* In9Au4Mg11 (space group Cmmm, No. 65), 197Au Mössbauer resonance: r²SCAN quadrupolar splitting for Au 1.00 mm/s, zz component of the Au electric-field-gradient tensor in its principal axis system 9.22 ×10²¹ V/m², Au-site field-gradient asymmetry parameter 0.41
* Hf4AuC2 (space group Cmcm), 197Au Mössbauer spectrum: r²SCAN quadrupolar splitting for Au 3.44 mm/s, zz component of the Au electric-field-gradient tensor in its principal axis system 30.0 ×10²¹ V/m², Au-site field-gradient asymmetry parameter 0.71